Crystal & Symmetry & System & Theory & E$_{form}$ [eV/atom] \\
\hline
tetragonal GaMo$_2$O$_6$ & P4$_2$/mnm & - & r2SCAN meta-GGA & -2.07 \\
hexagonal MoRe$_3$C$_2$ & P$\bar{6}$m2 & - & r2SCAN meta-GGA & -0.09 \\
cubic KCu$_3$Mg$_2$Ru$_2$O$_{12}$ & Pn$\bar{3}$ & - & r2SCAN+U & -1.43 \\
orthorhombic RbN & Pmmm & - & r2SCAN meta-GGA & -0.09 \\
PdScTe3 & R-3m & - & r2SCAN+rVV10 & -0.87 \\
rhombohedral LaSc$_2$NbS$_6$ & R3 & - & r2SCAN+rVV10 & -2.01 \\
cubic La$_2$HfO$_4$ & Fd$\bar{3}$m & - & r2SCAN meta-GGA & -3.23 \\
TiGeNbTe4 & P1 & - & r2SCAN+rVV10 & -0.59 \\
hexagonal Co$_2$SnGe & P$\bar{6}$m2 & - & r2SCAN meta-GGA & 0.12 \\
monoclinic CrGa$_4$Ge & C2/m & - & r2SCAN meta-GGA & -0.02 \\
L12 Fe$_3$Ge & - & - & DFT (PBEsol) & -0.10 \\
orthorhombic MnFeRu$_2$ & Ama2 & - & r2SCAN meta-GGA & 0.00 \\
monoclinic SnGe$_5$Si & C2 & - & r2SCAN meta-GGA & 0.03 \\
rhombohedral CuCr$_2$S$_3$Br & R$\bar{3}$m & - & r2SCAN+rVV10 & -0.89 \\
SrMnN & Cmcm & - & r2SCAN meta-GGA & -0.56 \\
monoclinic Sn$_2$RuSe$_6$ & C2/m & NSP calculation & r2SCAN+rVV10 & -0.23 \\
Ba2CuSe3 & P4/nmm & - & r2SCAN meta-GGA & -1.67 \\
orthorhombic Ca$_3$Fe$_4$Sn$_{12}$Sb & Ama2 & - & r2SCAN meta-GGA & -0.10 \\
orthorhombic Cs$_2$BeCl$_4$ & Pnma & - & r2SCAN0 & -2.14 \\
monoclinic ZrTa$_2$O$_7$ & P2$_1$/c & - & r2SCAN+rVV10 & -3.33 \\
orthorhombic Co$_3$ZnGa$_3$ & Pnma & - & r2SCAN meta-GGA & -0.16 \\
monoclinic MgAl$_2$Se$_4$ & P2 & - & r2SCAN+rVV10 & -1.04 \\
Mg2Ga2O5 & P2 & - & r2SCAN meta-GGA & -2.48 \\
triclinic ScTeI$_7$ & P$\bar{1}$ & - & r2SCAN+rVV10 & -0.70 \\
orthorhombic CuPd$_2$F$_6$ & Pbca & - & r2SCAN meta-GGA & -1.54 \\
tetragonal VPd$_5$Se & P4/mmm & - & r2SCAN meta-GGA & -0.25 \\
InGaTe2 & I4/mcm & - & DFT-LDA & -0.25 \\
triclinic CuWF$_8$ & P$\bar{1}$ & - & r2SCAN+rVV10 & -2.57 \\
Ni2TiS4 & P2/m & - & r2SCAN meta-GGA & -0.89 \\
MgCoTe3 & P21/m & - & r2SCAN+rVV10 & -0.44 \\
rhombohedral NaInSnSb & R$\bar{3}$m & - & r2SCAN+rVV10 & -0.27 \\
orthorhombic Mo$_3$Ge$_2$ & Cmme & - & r2SCAN meta-GGA & -0.05 \\